First-principles data

crystal, system, method, remark, adsorption energy (negative if bound) [eV]
"acetone adsorbed on Mo(110), with half a layer of O in threefold hollows (2×1)", "adsorbed as the whole molecule, 0.89 per square nanometre", r2SCAN+rVV10, not checked against measurements, -1.33